Computed values

## BaRhPdBi2 in P21/m, (100) surface
r2SCAN+rVV10 results
surface energy: 0.8 J/m²

## (0001) MgRh<sub>2</sub>Ga surface in P6<sub>3</sub>/mmc
r2SCAN results
surface energy: 1.4 J/m²

## GaRh3O6 in R3, (01-12) surface
r2SCAN results
remark: may be polar
surface energy: 1.6 J/m²

## (100) BaHgS<sub>2</sub> surface in I4/mcm
r2SCAN+rVV10 results
surface energy: 0.5 J/m²

## (001) Sr<sub>12</sub>PbBi<sub>5</sub>PtSc<sub>5</sub>O<sub>36</sub> surface in P1
r2SCAN results
surface energy: 1.1 J/m²

## Ni2SiO4 in Fd-3m, (100) surface
r2SCAN+U results
remark: may be polar
surface energy: 2.4 J/m²

## (0001) WTeSe surface in P31c
r2SCAN+rVV10 results
surface energy: 0.2 J/m²

## LuYO2(O2) in Cm, (11-1) surface
r2SCAN results
surface energy: 1.0 J/m²

## (201) TaMnAl surface in Cmcm
r2SCAN results
surface energy: 2.4 J/m²

## (11-2) GdBi<sub>17</sub>Te<sub>17</sub>Se<sub>18</sub>S surface in P1
r2SCAN+rVV10 results
remark: perhaps lowered by a distortion
surface energy: 0.3 J/m²

## (11-20) In<sub>2</sub>GeTeSe surface in P3m1
r2SCAN+rVV10 results
surface energy: 0.7 J/m²

## (312) ScNb<sub>2</sub>Os<sub>4</sub>Al surface in P4/mmm
r2SCAN results
surface energy: 3.1 J/m²

## (111) LiTaGa<sub>2</sub> surface in P4/mmm
PBEsol results
surface energy: 1.5 J/m²

## (331) ZrTaOs<sub>2</sub> surface in Fm-3m
r2SCAN+rVV10 results
surface energy: 2.6 J/m²

## (10-11) NiCo<sub>3</sub>Sn<sub>6</sub>Te<sub>6</sub> surface in R-3
r2SCAN results
surface energy: 0.6 J/m²

## (100) BaIr<sub>4</sub>Bi<sub>12</sub> surface in Im-3
r2SCAN results
surface energy: 0.6 J/m²

## Ti6Co8Be15 in Fm-3m, (331) surface
r2SCAN results
surface energy: 2.6 J/m²

## (011) LaCeLuPN<sub>5</sub> surface in Fmmm
r2SCAN results
surface energy: 1.6 J/m²

## (20-21) MnPd<sub>3</sub> surface in P6<sub>3</sub>/mmc
r2SCAN results
surface energy: 1.6 J/m²

## PaO(BO<sub>3</sub>) in Pmma, (101) surface
r2SCAN+rVV10 results
surface energy: 0.9 J/m²

## (0001) La<sub>3</sub>Ge<sub>2</sub> surface in R-3
r2SCAN results
surface energy: 0.8 J/m²

## (001) LiHfRh<sub>4</sub>Ga<sub>2</sub> surface in P4/mmm
r2SCAN results
surface energy: 1.8 J/m²

## (112) chalcopyrite BeSiSb<sub>2</sub> surface in I-42d
r2SCAN+rVV10 results
remark: may be polar
surface energy: 1.0 J/m²

## TiVO<sub>4</sub>(OH) in P2<sub>1</sub>/c, (010) surface
r2SCAN+U+rVV10 results
surface energy: 0.4 J/m²